Mg$_3$Nd in Fm$\bar{3}$m; DFT (r2SCAN); minimum over directions of the r2SCAN phonon-limited resistivity ρ at 300 K: 19.30 uOhm cm